[HSE06 on r2SCAN geometries] amorphous InGaZnO4 of low density (5.53 g/cm³), O atom (neighbours Ga at 1.89 Å (which has 5 O), Zn at 1.94 Å (4 O), Zn at 1.95 Å (4 O); 2.92 Å from the defect) at interstitial H (charge -1; as H on metal; nearest metals Zn at 1.6 Å, Zn at 1.7 Å, In at 2.3 Å, Ga at 3.3 Å and Zn at 3.5 Å) (remark: such values missed their lab check; a learned potential made the glass; usually not the lowest form at this charge; the sign means little, as η is near 1): oxygen-17 quadrupolar coupling C_Q = -5.01 MHz, ηQ = 0.92
[HSE06 on r2SCAN geometries] indium zinc oxide (amorphous, 1 In per 1 Zn), O atom (bonded to 2 In and 1 Zn; 3.65 Å from the defect) at interstitial H (charge -1; as a hydroxyl; nearest metals In at 2.6 Å, Zn at 2.6 Å, In at 2.6 Å, Zn at 2.7 Å and In at 2.9 Å) (remark: such values missed their lab check; a learned potential made the glass; it may ionize in a larger cell; metals trap two of the electrons, and in HSE06 such forms are almost never as stable as charge +1; the sign means little, as η is near 1): oxygen-17 quadrupolar coupling C_Q = -6.30 MHz
[r2SCAN] amorphous indium gallium zinc oxide with an atomic ratio of In:Ga:Zn = 1:1:2, O atom (bonded to 4 Zn; 3.09 Å from the defect) at an O vacancy holding one H (charge +1; as H on metal; the missing O was bonded to 2 In and 2 Zn; nearest metals In at 1.9 Å, Zn at 2.5 Å, In at 2.6 Å, Zn at 3.0 Å and Zn at 3.4 Å) (remark: such values missed their lab check; a learned potential made the glass; the sign means little, as η is near 1): oxygen-17 quadrupolar coupling C_Q = -2.38 MHz, ηQ = 0.92
[HSE06 on r2SCAN geometries] amorphous In-Ga-Zn oxide (In:Ga:Zn = 4:2:3), O atom (bonded to 3 In; 3.33 Å from the defect) at interstitial H (charge +1; as a hydroxyl; nearest metals Zn at 2.4 Å, Zn at 2.5 Å, Zn at 2.6 Å, In at 2.8 Å and In at 3.6 Å) (remark: such values missed their lab check; a learned potential made the glass; includes a lasting rearrangement of the glass): oxygen-17 quadrupolar coupling C_Q = 4.43 MHz
[LAK on r2SCAN geometries] amorphous Ga-Zn oxide (Ga:Zn = 1:5), O atom (bonded to 4 Zn; 3.89 Å from the defect) at an O vacancy holding one H (charge -1; as H on metal; the missing O was bonded to 4 Zn; nearest metals Zn at 1.8 Å, Zn at 1.8 Å, Zn at 2.2 Å, Zn at 2.7 Å and Zn at 3.3 Å) (remark: such values missed their lab check; a learned potential made the glass; metals trap two of the electrons, and in HSE06 such forms are almost never as stable as charge +1): oxygen-17 quadrupolar coupling C_Q = -2.82 MHz
[HSE06 on r2SCAN geometries] gallium zinc oxide (amorphous, 1 Ga per 1 Zn), O atom (bonded to 2 Ga and 1 Zn; 2.32 Å from the defect) at an O vacancy (charge +2; the missing O was bonded to 2 Ga and 1 Zn; nearest metals Ga at 1.9 Å, Ga at 2.0 Å, Zn at 2.2 Å, Zn at 3.1 Å and Ga at 3.2 Å) (remark: such values missed their lab check; a learned potential made the glass; the sign means little, as η is near 1): oxygen-17 quadrupolar coupling C_Q = 5.43 MHz
[r2SCAN] amorphous indium gallium zinc oxide with an atomic ratio of In:Ga:Zn = 1:2:1, O atom (bonded to 2 In and 1 Ga; 2.74 Å from the defect) at interstitial H (charge -1; as H on metal; nearest metals In at 1.8 Å, Ga at 2.2 Å, Ga at 2.7 Å, Zn at 3.1 Å and In at 3.1 Å) (remark: such values missed their lab check; a learned potential made the glass; usually not the lowest form at this charge; the sign means little, as η is near 1): oxygen-17 quadrupolar coupling C_Q = -4.57 MHz, ηQ = 0.95
[LAK on r2SCAN geometries] amorphous indium gallium zinc oxide with an atomic ratio of In:Ga:Zn = 3:1:1, O atom (bonded to 1 In, 2 Ga and 1 Zn; 3.29 Å from the defect) at interstitial H (charge +1; as a hydroxyl; nearest metals In at 2.5 Å, Ga at 2.6 Å, In at 2.7 Å, In at 2.7 Å and In at 2.8 Å) (remark: such values missed their lab check; a learned potential made the glass; the sign means little, as η is near 1): oxygen-17 quadrupolar coupling C_Q = 1.55 MHz
[HSE06 on r2SCAN geometries] amorphous indium gallium zinc oxide with an atomic ratio of In:Ga:Zn = 1:1:4, O atom (bonded to 1 Ga and 3 Zn; 3.00 Å from the defect) at an O vacancy holding two H (charge 0; as two H on metals; the missing O was bonded to 1 Ga and 2 Zn; nearest metals Zn at 1.8 Å, Zn at 1.9 Å, Ga at 2.4 Å, Zn at 3.3 Å and Ga at 3.3 Å) (remark: such values missed their lab check; a learned potential made the glass): oxygen-17 quadrupolar coupling C_Q = 2.37 MHz
[r2SCAN] amorphous Ga2O3, O atom (bonded to 3 Ga; 3.73 Å from the defect) at interstitial H (charge -1; as a hydroxyl; nearest metals Ga at 2.6 Å, Ga at 2.6 Å, Ga at 2.8 Å, Ga at 2.8 Å and Ga at 2.9 Å) (remark: such values missed their lab check; a learned potential made the glass; metals trap two of the electrons, and in HSE06 such forms are almost never as stable as charge +1): oxygen-17 quadrupolar coupling C_Q = 3.70 MHz, ηQ = 0.72
[r2SCAN] amorphous indium gallium zinc oxide with an atomic ratio of In:Ga:Zn = 2:1:1, O atom (bonded to 1 In, 1 Ga and 1 Zn; 2.84 Å from the defect) at an O vacancy (charge 0; the missing O was bonded to 1 In, 1 Ga and 1 Zn; nearest metals Ga at 1.5 Å, In at 1.7 Å, Zn at 2.0 Å, Ga at 3.1 Å and Zn at 3.5 Å) (remark: such values missed their lab check; a learned potential made the glass): oxygen-17 quadrupolar coupling C_Q = 6.30 MHz, ηQ = 0.31
[r2SCAN with semicore states] amorphous indium gallium zinc oxide with an atomic ratio of In:Ga:Zn = 2:1:2, O atom (bonded to 1 In, 1 Ga and 2 Zn at 1.85 to 2.20 Å), pristine structure from quench run 4 (remark: such values missed their lab check; a learned potential made the glass): oxygen-17 quadrupolar coupling C_Q = -2.29 MHz